compound; space group; system; functional; shortest C–S bond length, q = -2 [Å]; off-centre displacement of the C atom at charge -2 [Å]
ordered ZnSe0.25S0.75; P-43m, #215; carbon on the zinc site, an ordered alloy; DD-RSH-CAM; 1.63; 2.71